First-principles data

Compound	Case	Method	Remark	Result
bare Mo(110)	reaction MoCl5 → MoCl4* + Cl* at a full inhibitor layer of trimethoxy(phenyl)silane (bound by SiPh(OMe)3 → SiC9H13O3* + ½ H2; 1.3 per nm²), 1.54 nm² cell, gas at 10 Pa	transition-state theory on rev-vdW-DF2//r2SCAN+rVV10	not checked against measurements; an upper limit; with estimated vibrations	log10 of the reaction probability per collision (400 °C) 0.0
the gas-phase protolysis Ga(CH3)3 + HI → Ga(CH3)2I + CH4	-	transition-state theory with Eckart tunneling on ωB97M-V//ωB97X-D3(BJ)	this method missed its lab check on rates	log10 of the reaction probability per collision (100 °C, high-pressure limit) -7.1; log10 of the reaction probability per collision (200 °C, high-pressure limit) -6.4; log10 of the reaction probability per collision (300 °C, high-pressure limit) -5.9; log10 of the reaction probability per collision (400 °C, high-pressure limit) -5.5
pristine Pt(111)	reaction [C4H9S]* + MoO2Cl2 → Cl* + [C4H9S]MoO2Cl at a full inhibitor layer of butanethiol (bound by BuSH → C4H9S* + ½ H2; 5.4 per nm²), less one molecule per cell,, in-plane cell area 1.67 nm², pressure of the gas 10 Pa	transition-state theory on rev-vdW-DF2//r2SCAN+rVV10	not checked against measurements; from a constrained structure, not a true saddle; the products lie above the transition state; the top may be a constrained point on the way into the layer; with estimated vibrations	log10 of the reaction probability per collision (400 °C) -8.4
BBr2 + CH3Br abstraction channel of the gas-phase BBr3 + CH3 reaction	-	transition-state theory with Eckart tunneling on ωB97M-V//ωB97X-D3(BJ)	-	log10 of the reaction probability per collision (100 °C, high-pressure limit) -20.0; log10 of the reaction probability per collision (200 °C, high-pressure limit) -16.6; log10 of the reaction probability per collision (300 °C, high-pressure limit) -14.3; log10 of the reaction probability per collision (400 °C, high-pressure limit) -12.7
hydroxylated monoclinic ZrO2 (-111) surface with a bridging OH density of 4.5 nm⁻²	reaction O-H* + Hf(NMe2)4 → O-Hf(NMe2)3* + HNMe2 (Hf(NMe2)4 = tetrakis(dimethylamido)hafnium) at a full inhibitor layer of aniline (bound by aniline + OH* → C6H6N* + H2O; 2.3 per nm²), less one molecule per cell,, in-plane cell area 1.33 nm², pressure of the gas 10 Pa	transition-state theory on rev-vdW-DF2//r2SCAN+rVV10	not checked against measurements; other bonds change too; with estimated vibrations	log10 of the reaction probability per collision (250 °C) 0.0
gas-phase protolysis CoCp2 + HCl → CoCpCl + CpH	-	transition-state theory with Eckart tunneling on ωB97M-V//ωB97X-D3(BJ)	this method missed its lab check on rates; a lower saddle may exist; needs a change of spin, so may be far slower; a path in another spin may be far faster	log10 of the reaction probability per collision (100 °C, doublet path, high-pressure limit) -18.7; log10 of the reaction probability per collision (200 °C, doublet path, high-pressure limit) -15.5; log10 of the reaction probability per collision (300 °C, doublet path, high-pressure limit) -13.5; log10 of the reaction probability per collision (400 °C, doublet path, high-pressure limit) -12.1
pristine Ru(0001)	reaction MoCl5 → MoCl4* + Cl* at a full inhibitor layer of aniline (bound by aniline → C6H6N* + ½ H2; 1.9 per nm²), in-plane cell area 1.57 nm², pressure of the gas 10 Pa	transition-state theory on r2SCAN+rVV10	not checked against measurements; an unconfirmed saddle; the inhibitors move aside, over an unknown barrier; with estimated vibrations	log10 of the reaction probability per collision (400 °C) 0.0
amorphous Al2O3 with 7.2 OH/nm²	reaction O-H* + MoOCl4 → O-MoOCl3* + HCl at a full inhibitor layer of bis(dimethylamino)dimethylsilane (bound by SiMe2(NMe2)2 + H* → SiC4H12N* + C2H7N; 1.8 per nm²), less one molecule per cell,, in-plane cell area 1.11 nm², pressure of the gas 10 Pa	transition-state theory on rev-vdW-DF2//r2SCAN+rVV10	not checked against measurements; one patch of a glass that a learned potential made; the slab has a lower form; with estimated vibrations	log10 of the reaction probability per collision (400 °C) 0.0